When a free-standing (-111) film of 6 cation layers cut from monoclinic (P21/c) ZrO2 (bare, doped with 2 Gd for Zr and 1 O vacancy per 44 Å² cell, dopants in the second cation layer) is calculated with one-shot HSE06 on r2SCAN+rVV10 orbitals and geometries (remark: the same calculation in r2SCAN+rVV10 missed its lab check), the segregation energy from the film's middle (negative if favorable) is -0.337 eV per Gd. We ran LDA on r2SCAN+rVV10 geometries on a freestanding (1̄11)-oriented monoclinic HfO₂ (P21/c) thin film with a thickness of 6 cation layers (bare, doped with 2 Gd for Hf and 1 O vacancy per 44 Å² cell, dopants in the second cation layer) (remark: the same calculation in r2SCAN+rVV10 missed its lab check) and found that its segregation energy from the film's middle (negative if favorable) is -0.404 eV per Gd. When a free-standing (001) film of 6 cation layers cut from polar orthorhombic (Pca21) Hf0.5Zr0.5O2 (polar axis c, Hf and Zr in alternate planes, 1×2 cell, with 2 × (OH⁻ added on the positive face and H⁺ added on the negative face), doped with 2 Gd for Hf and 1 O vacancy per 53 Å² cell, dopants in the outermost cation layer at the polarization's negative face) is calculated with one-shot HSE06 on r2SCAN+rVV10 orbitals and geometries (remark: the same calculation in r2SCAN+rVV10 missed its lab check; the doped film is only metastable with the dopants in the middle), the segregation energy from the film's middle (negative if favorable) is -0.466 eV per Gd.